Computed values

| Formula | Symmetry | System | Theory | Remark | Result |
|---|---|---|---|---|---|
| C located at the Σ5 (001) twist grain boundary of bcc W | - | one solute atom per 1.00 nm² | DFT (r2SCAN) | only its sign was checked against measurements | Rice-Wang ΔW_sep per solute, most favorable free-surface site on either side of the fracture (< 0 embrittling) 0.00 eV; ΔW_sep (solute at its lowest-energy fracture-surface site) 0.00 J m-2 |
| atomic I adsorbed on RhSi(011) (MnP-type, indexed with b < a < c, Si termination) pre-dosed to 20.2 Rh per nm² | - | 1.58 nm² cell | r2SCAN+rVV10//rev-vdW-DF2 | the same calculation in rev-vdW-DF2 missed its lab check on clean surfaces | surface binding energy of the adsorbate, Eb (negative if bound) -3.90 eV; change in adsorbate binding energy from the clean surface (positive = weakened, negative = strengthened) -1.31 eV |
| one Re atom on free-standing monolayer 1H-WS2 with O in place of one S of the upper face | - | - | rev-vdW-DF2 on r2SCAN+rVV10 geometries | not checked against measurements; a trap on the path costs more to leave; from below, a trap on the path costs more to leave; assumes that the spin changes freely | crossing barrier from the upper face to the lower face, with the landed adatom as initial state 2.29 eV; bottom-to-top penetration barrier (Eb) from the as-landed adsorbed state 2.23 eV |
| wurtzite OZn | - | Ag(Zn)-V(Zn) complex, charge -2, spin 1/2, about Cs symmetry, nucleus: O with 4 Zn at 1.95 to 1.98 Å, 4.75 Å from the atom with the most spin, mean of 2 alike | PBEsol on HSE06 geometries | rough, as it's sensitive to the k-mesh | isotropic hyperfine interaction with the oxygen-17 nucleus -0.59 MHz; ¹⁷O anisotropic HFCC A_aniso (A∥ = A_iso + 2A_aniso) -1.80 MHz |
| O vacancy in the vicinity of the a-SiO2/a-Y2O3 interface | - | 3.7 Å into the amorphous Y2O3 from interface 1, at a site bonded to 3 Y | hybrid DFT (HSE06) | one site in one model | M_tot (spin) for charge state 0 0.00 Bohr magnetons; shortest Y–Y internuclear distance across the vacancy with defect charge q = 0 3.66 Å |
| single Br atom on a pristine freestanding 1H-MoS2 monolayer | - | - | rev-vdW-DF2 on r2SCAN+rVV10 geometries | r2SCAN+rVV10 missed the one such barrier measured; bonds of the sheet break open; new bonds form within the sheet; the top may be in a higher spin state; the atom probably desorbs more easily than it passes; partly strain, at r2SCAN+rVV10's lattice constant | barrier height for translocation through the sheet starting from where it lands 8.28 eV |
| a single Ti adatom on Ta(100) | - | - | r2SCAN+rVV10 | this method missed its lab check on barriers | ΔE_hop, easy direction 0.723 eV |
| decomposition of surface-bound CHCHO to surface-bound CHCO and hydrogen adatom on Ir(100) | - | - | harmonic transition-state theory on optB88-vdW//rev-vdW-DF2 | the same calculation in rev-vdW-DF2 missed its lab check on barriers; the saddle has no imaginary mode on a rigid slab; the saddle is mainly another motion than the bond's breaking | log10 of the forward rate coefficient in s⁻¹ at 200 °C 7.0; log10 of the forward rate coefficient in s⁻¹ at 300 °C 8.1; log10 of the forward rate coefficient in s⁻¹ at 400 °C 8.8; log10 of the reverse rate constant in s⁻¹ at 300 °C, per site at unit coverages 4.5 |
| reconstructed (101) surface of α-cristobalite SiO2 with NH2, in which 0.6 NH2 per nm² have been replaced by F | - | reaction NH2(surface) + 1/2 F2(g) → F(surface) + 1/2 N2(g) + H2(g), 1.63 nm² cell | r2SCAN+rVV10 | not checked against measurements; the surface is metastable, as it has a lower form | average reaction energy from zero to this coverage -2.64 eV |
| 3C-CSi | No. 216 | point defect Er(Si), neutral, 1 unpaired electron | r2SCAN + T-matrix | not checked against measurements; leaves out scattering by the defect's spin or reorientation | lowest frequency of resonant phonon scattering, identified from phase shifts, sharp or broad 2.7 THz |
| IrO2 | P42/mnm | interstitial Ag | optB86b-vdW on r2SCAN geometries | not checked against measurements | solution energy of Ag relative to bulk Ag 5.68 eV |
| elementary step CH3OH* → CH3O* + H* on N(CH3)2-covered Mo(110) with 4.5 preadsorbed N(CH3)2 per nm² | - | 1.12 nm² cell | r2SCAN+rVV10//rev-vdW-DF2 | not checked against measurements; the layer rearranges into a higher form than its reference, and a lower one may exist | energy of reaction with all species adsorbed separately -1.86 eV |
| reaction Al(CH3CH(CH2)CH3)2(Me-amd)* → Al(CH3CH(CH2)CH3)2* + Me-amd* on Al-terminated Ni2Al3(10-11) | - | Me-amd: N,N'-dimethylacetamidinate | harmonic transition-state theory on rev-vdW-DF2 | this method missed its lab check on barriers | log10 of the forward rate coefficient in s⁻¹ at 200 °C 10.5; log10 of the forward rate coefficient in s⁻¹ at 300 °C 11.2; log10 of the forward rate coefficient in s⁻¹ at 400 °C 11.7; log10 of the reverse rate constant in s⁻¹ at 300 °C, per site at unit coverages 5.8; log10 of the fraction of gas-phase collisions with the surface that lead to reaction at 300 °C 0.0 |
| 5-cation-layer CeO2(111) slab (fluorite, Fm-3m) in vacuum | - | with 2 × (O added as a peroxide) on each face per 51 Å² cell | r2SCAN+rVV10 | not checked against measurements | surface energy per unit area (mean of both faces, relative to the crystal and free O2 at 0 K) 1.24 J m-2; energy relative to bulk cubic fluorite (Fm-3m) and free O2 at 0 K 395.3 meV per cation; energy of the peroxide-bearing film minus that of the bare film and the O2 consumed, per added O 0.297 eV; absolute difference in E_vac between the top and bottom surfaces 0.00 eV; ionisation energy minus that of the adsorbate-free film (taken from the bulk valence band edge, mean of both sides) 0.80 eV |
| Y2O3(111) (bixbyite phase, hydroxylated, 3.1 μ-OH/nm²) + 3.1 adsorbed HCl/nm² | - | 1.94 nm² cell | r2SCAN+rVV10 | a rebuilt layer, which a real surface needn't reach | pre-modification mean Bader charge of surface Y that becomes bonded to 1 added Cl 2.21 e; average Bader charge on surface Y atoms with 1 added Cl, after surface modification 2.23 e; mean interatomic distance, prior to modification, along the Y–O back bonds that stay intact, for surface Y binding 1 added Cl 2.302 Å; final mean length of surviving Y–O back bonds at surface Y coordinated by 1 added Cl 2.338 Å |
| β-phase Si3N4 (0001) surface functionalized with fluorine at 6.0 atoms/nm² and NH at 6.0 groups/nm² | - | etch step (*N)SiF3 + HCl(g) → *NH + SiClF3(g) (HCl breaking the last Si-N back bond; once the site has reacted with 2 HF), 1.50 nm² cell | rev-vdW-DF2//r2SCAN+rVV10 | not checked against measurements | initial-state adsorption energy Ead (negative for binding) -0.26 eV; E_rxn (non-interacting products minus non-interacting reactants) -0.30 eV; ΔE (separated reactants → adsorbed products) -0.57 eV; energy required to desorb the volatile reaction product 0.27 eV |
| Li-Ta co-doped h-BN-like GaN (16.7% Li, 16.7% Ta of cation sites), constrained to be planar | - | stress-free, one quasi-random Ga32Li8Ta8N48 cell | r2SCAN+rVV10 | - | mean atomic charge of Ga from Bader analysis 1.69 e; mean atomic charge of Li from Bader analysis 0.88 e; mean atomic charge of Ta from Bader analysis 2.54 e; mean atomic charge of N from Bader analysis -1.69 e |
| additional antimony atom in the amorphous Si3N4 matrix | - | charge 0, mean over cells' lowest sites | PBEsol on r2SCAN geometries | not checked against measurements; a learned potential made the glass; charge or spin leaves the guest in some cells; the guest binds to a flaw of the glass in some cells; this method may prefer other sites | solution energy referenced to bulk Sb 2.76 eV; solution energy relative to a free antimony atom -0.34 eV |
| bare tetragonal W2N(001), of the β-Mo2N type | - | ordered monolayer of the thiol C10H5F17S (R-SH → RS* + ½ H2, R = 1H,1H,2H,2H-perfluorodecyl), 2.73 molecules per nm², 1 per cell | BEEF-vdW on rev-vdW-DF2 geometries | not checked against measurements; the uncoated surface has a lower, rebuilt form | ΔE_rxn per molecule (vs uncoated surface + gas, negative if favourable) -2.74 eV |
| HCO* → CH* + O* step on a η2-CuAl(001) slab with Al/Cu termination, Miller indices referred to axes b < c < a | - | - | harmonic transition-state theory on optB88-vdW//rev-vdW-DF2 | the same calculation in rev-vdW-DF2 missed its lab check on barriers | log10 of the forward rate coefficient in s⁻¹ at 200 °C 7.4; log10 of the forward rate coefficient in s⁻¹ at 300 °C 8.3; log10 of the forward rate coefficient in s⁻¹ at 400 °C 9.0; log10 of the reverse rate constant in s⁻¹ at 300 °C, per site at unit coverages -1.1 |
| Er-substituted Pbca Hf0.5Zr0.5O2 (antipolar orthorhombic), Er/(all cations) = 6.25%, compensating O vacancy site fraction = 1.56% | - | clamped to the polar phase's (111) plane at +2% biaxial strain, in its own lowest orientation, one quasi-random Hf15Zr15Er2O63 cell | HSE06 on r2SCAN+rVV10 geometries | not checked against measurements | total energy difference with respect to the Pca2_1 ferroelectric film -2.4 meV per formula unit |
| amorphous In-Zn-O with In:Zn = 2:1 | - | In atom (bonded to 5 O; 3.92 Å from the defect) at interstitial H (charge +1; as a hydroxyl; nearest metals In at 2.6 Å, In at 2.6 Å, In at 2.9 Å, In at 3.4 Å and In at 3.5 Å) | DFT (r2SCAN) | not checked against measurements; a learned potential made the glass; without the cell's charged background, about 0.2 eV higher per unit of positive charge; with the core hole its sign may differ | initial-state contribution to the In 1s binding energy shift from the average over In atoms in the defect-free film 0.18 eV; defect-induced initial-state shift in the In 1s binding energy of the same atom 0.09 eV |
| bare Au(111) | - | ordered monolayer of the alkyne C14H26 (R-C≡CH → RCC* + ½ H2, R = dodecyl), 3.92 molecules per nm², 2 per cell | rev-vdW-DF2 | not checked against measurements; without the herringbone reconstruction | ΔE_rxn per molecule (vs uncoated surface + gas, negative if favourable) -0.74 eV; grafting energy per unit area from the vapour onto the ungrafted surface (negative = favourable) -2.9 eV/nm²; bare-substrate work function 5.49 eV |
| a shorted capacitor of polar (Pca21) HfO2 (001) between Ti-ended TiN(111) electrodes | - | 8 cation planes thick, rock-salt TiN strained to fit the film, abrupt single-domain model, polarization counted from cubic fluorite, with 1/2 O added and 1/2 H added for each outermost cation at its top interface, at the top electrode | PBEsol with a finer k-mesh on r2SCAN+rVV10 geometries | the same calculation in r2SCAN+rVV10 missed its lab check; includes any change in the interface's bonding | change in electron Schottky barrier height on polarization reversal (P away from minus toward the electrode) -0.07 eV |